ordered Hf0.25Zr0.75N in P-3m1, trigonal
functional: DFT-PBEsol
density of electronic states g(E) within roughly 0.4 eV on either side of the Fermi level: 0.258 states/eV per atom

tetragonal hafnium dihydride, neutral Vac_H, 24-atom cell
functional: optB88-vdW
density of electronic states g(E) within roughly 0.4 eV on either side of the Fermi level: 0.216 states/eV per atom

ordered Ge0.125Si0.875 in R3, rhombohedral, neutral Ge_i, 32-atom cell
functional: DFT (LDA)
density of electronic states g(E) within roughly 0.4 eV on either side of the Fermi level: 0.235 states/eV per atom

MoW3Ge4Si4 in I4mm, In substituting for Si (next to 5 Ge, 1 Mo and 4 W), 25% In
functional: DFT (r2SCAN)
density of electronic states g(E) within roughly 0.4 eV on either side of the Fermi level: 0.249 states/eV per atom

lithium osmate in R-3c, rhombohedral, Re_Os, 1 in 8
functional: DFT-PBE
density of electronic states g(E) within roughly 0.4 eV on either side of the Fermi level: 0.560 states/eV per atom

AgAu7 in Fm-3m, cubic, neutral Vac_Au (next to 2 Ag and 10 Au), 32-atom cell
functional: DFT-PBE
density of electronic states g(E) within roughly 0.4 eV on either side of the Fermi level: 0.281 states/eV per atom

YBCO (YBa2Cu3O7), neutral Cu vacancy (site 1 of 2), 26-atom cell
functional: DFT-PBE
remark: doubtful
density of electronic states g(E) within roughly 0.4 eV on either side of the Fermi level: 0.431 states/eV per atom

La3Co4Sn13 in Pm-3n, Zn substituting for Sn (12-fold site), 1 in 26
functional: DFT-PBEsol
density of electronic states g(E) within roughly 0.4 eV on either side of the Fermi level: 0.408 states/eV per atom